Simulation summary

* Si(100)-(2×1) with a monolayer of hydrogen (one H on every dimerized Si), reaction Si-H* + Cu(hfac)(vtms) → Si-Cu(vtms)* + Hhfac (ligand exchange on a hydrogen-ended surface; vtms = vinyltrimethylsilane), 1.18 nm² cell: r²SCAN+rVV10 (remark: its k-points omit Γ, so the gap may be too wide) highest occupied level of the slab (before the step, relative to vacuum) -5.25 eV, lowest unoccupied level of the slab (before the step, relative to vacuum) -3.56 eV, highest occupied level of the slab (after the step, with any gaseous product gone, relative to vacuum) -4.16 eV, lowest unoccupied level of the slab (after the step, with any gaseous product gone, relative to vacuum) -2.48 eV
* hydroxylated ZrO2(-111) of the monoclinic phase, with 2.3 terminal and 2.3 bridging OH groups and 2.3 H2O per nm², reaction O-H* + WF6 → O-WF5* + HF (first ligand exchange), 1.33 nm² cell: r²SCAN+rVV10 highest occupied level of the slab (before the step, relative to vacuum) -6.65 eV, lowest unoccupied level of the slab (before the step, relative to vacuum) -2.17 eV, highest occupied level of the slab (after the step, with any gaseous product gone, relative to vacuum) -7.27 eV, lowest unoccupied level of the slab (after the step, with any gaseous product gone, relative to vacuum) -3.98 eV
* H/Ge(110) at a coverage of one H on every top-layer Ge atom, etch step (*Ge)(*GeH)2GeH + HBr(g) → (*GeH)2GeHBr + *GeH (HBr breaking the Ge-Ge back bond), 1.36 nm² cell: r²SCAN+rVV10 (remark: its k-points omit Γ, so the gap may be too wide) highest occupied level of the slab (before the step, relative to vacuum) -4.97 eV, lowest unoccupied level of the slab (before the step, relative to vacuum) -2.84 eV
* amorphous Si3N4 with 4.3 F and 4.3 NH per nm², etch step (*N)3SiF + CH3F(g) → (*N)2SiF2 + *N(CH3) (CH3F breaking the Si-N back bond), at the Si that starts bonded to F at 1.58, N at 1.73, N at 1.77 and N at 1.80 Å, whose 1.80 Å bond breaks, 1.16 nm² cell: r²SCAN+rVV10 (remark: one patch of a glass that a learned potential made; one site of one small amorphous model; the surface is metastable, as it has a lower form) highest occupied level of the slab (before the step, relative to vacuum) -6.24 eV, lowest unoccupied level of the slab (before the step, relative to vacuum) -2.20 eV